Computed values

Fe-Co-Ni-Pd compound FeCo₄NiPd₂ (No. 8) by BEEF-vdW => electronic density of states near the Fermi level (within about 0.4 eV) 1.053 states/eV per atom, degree of spin polarisation around EF -72.69 %, largest local spin magnetic moment μ_spin 2.840 μ_B
W-Al compound WAl₃ (No. 25), neutral V(Al) (site 2 of 3), supercell of 32 atoms by HSE => electronic density of states near the Fermi level (within about 0.4 eV) 0.257 states/eV per atom
PdTe₂ (palladium ditelluride) (No. 164), W(Pd), 1 out of 9 by PET-OMat-S (machine-learned potential) => energy of substitution 2.19 eV
Ti-Ru-Zn compound Ti₃Ru₄Zn (No. 166), (112̄0) surface, t_film = 10.7 Å by GGA-PBEsol => surface energy γ 2.58 J m⁻²
Cs2I3BrF2 (I4mm) by r²SCAN => calculated band gap Eg 1.74 eV
Pt-Cu compound Pt₃Cu₂ (No. 166), (0001) surface, t_film = 10.8 Å by DFT-LDA (remark: doubtful) => vacuum work function 6.10 eV
cerium titanium oxide CeTi₂O₆ (No. 162), (112̄0) surface, t_film = 10.1 Å by r²SCAN => electron affinity χ 5.42 eV
Pd3NiSb8 (R-3) by HSE => electronic density of states near the Fermi level (within about 0.4 eV) 0.294 states/eV per atom
vanadium tungsten silicide VW₄Si₁₀ (No. 69) by GGA-PBEsol => minimum optical phonon frequency ω_min at the Γ point (imaginary modes negative) 91.13 cm⁻¹
Mg-Sc compound MgSc₅ (No. 187), Mn(Sc) (site 1 of 3), 1 out of 20 by r²SCAN => energy of substitution -0.42 eV
In₅Ga₂P₃Sb₄ (No. 8) by mBEEF => calculated electronic gap between occupied and empty levels 0.000 eV
yttrium scandium indium nitride YScInN₃ (No. 59) by LAK => calculated smallest valence-to-conduction band gap at the same k-point 1.861 eV
YbCo2 (Fd-3m), Ti substituting for Yb, 12.5% Ti by BEEF-vdW (remark: doubtful; 4f moments left out) => electronic density of states near the Fermi level (within about 0.4 eV) 1.165 states/eV per atom, degree of spin polarisation around EF -63.73 %, M_tot per cell 18.8 μ_B, largest local spin magnetic moment μ_spin 1.401 μ_B
vanadium zinc nitride V₂ZnN (No. 194), (101̄0) surface, t_film = 5.0 Å by HSE => electronic density of states near the Fermi level (within about 0.2 eV) 0.465 states/eV per atom
magnesium lead selenide MgPb₄Se₅ (No. 12), (100) surface, t_film = 18.3 Å by vdW-DF-C09 => IP 4.41 eV
Fe-Co-Al compound FeCo₄Al₃ (No. 123), (110) surface, t_film = 4.0 Å by GGA-PBEsol => surface energy γ 2.47 J m⁻²
Fe5Ni6Ge (Immm) by GGA-PBEsol => cell parameter a 3.525 Å, lattice parameter b 7.090 Å, unit cell dimension c 10.48 Å, mass density 8.930 g/cm³, mean nearest-neighbour distance 2.450 Å, closest atom–atom distance 2.431 Å
Ru-Pt compound RuPt₈ (No. 139), (110) surface, t_film = 5.9 Å by HISS (remark: doubtful: it includes the strain energy of another functional's geometry) => surface energy γ 1.95 J m⁻²
MoNiAu2 (P4mm), neutral Mo vacancy, 32-atom cell, from the pure elements by PET-OMat-S (machine-learned potential) => formation energy 1.49 eV
V3Zn3Al (P63/m), (0001) surface, 4.3 Å film by GGA-PBEsol => electronic density of states near the Fermi level (within about 0.2 eV) 1.115 states/eV per atom
BaMoO4 (P21/m), (001) surface, 7.5 Å film by GGA-PBEsol => IP 5.90 eV
La-Pt-Sn compound La₂PtSn₂ (No. 12), (010) surface, t_film = 7.0 Å by GGA-PBEsol => electronic density of states near the Fermi level (within about 0.2 eV) 0.837 states/eV per atom
RhNi4CuAl6 (Amm2), neutral Ni vacancy (site 1 of 4), 24-atom cell, from the pure elements by r²SCAN-L (remark: doubtful: it includes the strain energy of another functional's geometry) => formation energy 1.20 eV
La₂Mn₂CGe₂ (No. 12), (010) surface, t_film = 10.2 Å by HISS => calculated band gap Eg 0.00 eV